Calculated properties

| Compound | Space group | Case | Functional | Surface formation energy [J m-2] |
|---|---|---|---|---|
| ThRhBC(110) surface | P4/nmm | - | r2SCAN | 1.65 |
| SrYNi4(100) surface | F-43m | - | r2SCAN | 0.98 |
| Ba3ScPo2Se3 | P63/mcm | (10-10) surface | r²SCAN+rVV10 | 0.48 |
| LuPd2Ge2(001) surface | I4/mmm | - | r²SCAN+rVV10 | 1.51 |
| Ba2Rh3IrP4 | P-4m2 | (103) surface | r2SCAN | 0.82 |
| Sr3Ir4Sn4(100) surface | I-43m | - | r²SCAN+rVV10 | 1.48 |
| C15 Laves phase BaPt2(331) surface | - | - | PBE | 0.88 |
| Cs3Cu4Se4 | C2/m | (001) surface | PBE | 0.14 |